r2SCAN+U run on FeV₂O₅ (space group Cmcm, #63) finished: conduction-band effective mass along b = 3.0 m_e, electron effective mass along [100] = 3.6 m_e
r2SCAN run on Ca₂SnBiN (space group P4/mmm, #123) finished: bulk modulus = 62 GPa